[LDA] La/W co-substituted Pca2₁ HfO₂ (La on 6.25% of cation sites, W on 3.12% of cation sites), stress-free, one quasi-random Hf29La2WO64 cell: tr(ε^S)/3 (static, relative) = 23.1, ε_a at fixed strain (static, long axis) = 20.5, ε_b at fixed strain (static) = 25.8, static dielectric constant along the polar c axis at fixed strain = 22.9
[r²SCAN+rVV10] polar orthorhombic (Pca21) HfO2 with Sc on 12.5% of the cation sites and Mo on 6.25% of the cation sites, stress-free, one quasi-random Hf26Sc4Mo2O64 cell: tr(ε^S)/3 (static, relative) = 22.7, ε_a at fixed strain (static, long axis) = 19.2, ε_b at fixed strain (static) = 24.8, static dielectric constant along the polar c axis at fixed strain = 24.1
[PBEsol] Gd,Si-codoped t-Hf₀.₅Zr₀.₅O₂ (P42/nmc) with 12.5% Gd and 6.25% Si on the cation sublattice and 3.12% of O sites vacant for charge compensation, stress-free, one quasi-random Hf13Zr13Gd4Si2O62 cell (remark: the same calculation in r2SCAN+rVV10 missed its lab check; the tetragonal cell is distorted, and is tetragonal only on average): tr(ε^S)/3 (static, relative) = 31.5, smallest principal component of the clamped static dielectric tensor = 27.8, intermediate principal low-frequency dielectric constant at constant strain, ionic plus electronic = 32.0, largest principal static dielectric constant at fixed strain = 34.7
[r²SCAN+rVV10] P21/c Hf₀.₅Zr₀.₅O₂ co-doped with 12.5% Gd on the cation sublattice and 6.25% F on the anion sublattice, stress-free, one quasi-random Hf14Zr14Gd4O60F4 cell: tr(ε^S)/3 (static, relative) = 17.9, smallest principal component of the clamped static dielectric tensor = 15.1, intermediate principal low-frequency dielectric constant at constant strain, ionic plus electronic = 18.8, largest principal static dielectric constant at fixed strain = 19.7
[r2SCAN] polar orthorhombic Hf₀.₅Zr₀.₅O₂ whose cation sites are 3.12% Ga and 3.12% Sc, with 1.56% of the O sites vacant to compensate, stress-free, one quasi-random Hf15Zr15GaScO63 cell: tr(ε^S)/3 (static, relative) = 23.9, ε_a at fixed strain (static, long axis) = 20.7, ε_b at fixed strain (static) = 25.1, static dielectric constant along the polar c axis at fixed strain = 25.9
[PBEsol] monoclinic (P21/c) ZrO2 with Nd on 6.25% of the cation sites and compensating vacancies on 1.56% of the O sites, clamped to the polar phase's (001) plane at 0% biaxial strain, in its own lowest orientation, one quasi-random Zr30Nd2O63 cell (remark: not checked against measurements): tr(ε^S)/3 (static, relative) = 20.9, static relative permittivity perpendicular to the film plane, strain held fixed, long axis along the normal and twofold axis lying in the plane = 17.4, tr(ε_∞)/3 = 5.28, smallest principal component of the clamped static dielectric tensor = 17.2, intermediate principal low-frequency dielectric constant at constant strain, ionic plus electronic = 22.3, largest principal static dielectric constant at fixed strain = 23.2
[PBEsol] polar orthorhombic (Pca21) Hf0.5Zr0.5O2 with Mg on 3.12% of the cation sites and Ta on 6.25% of the cation sites, stress-free, one quasi-random Zr15Hf14Ta2MgO64 cell: tr(ε^S)/3 (static, relative) = 24.7, ε_a at fixed strain (static, long axis) = 21.6, ε_b at fixed strain (static) = 27.3, static dielectric constant along the polar c axis at fixed strain = 25.1
[LDA] monoclinic (P21/c) HfO2 with Ga on 9.38% of the cation sites and V on 9.38% of the cation sites, stress-free, one quasi-random Hf26Ga3V3O64 cell: tr(ε^S)/3 (static, relative) = 21.2, smallest principal component of the clamped static dielectric tensor = 16.2, intermediate principal low-frequency dielectric constant at constant strain, ionic plus electronic = 22.6, largest principal static dielectric constant at fixed strain = 24.7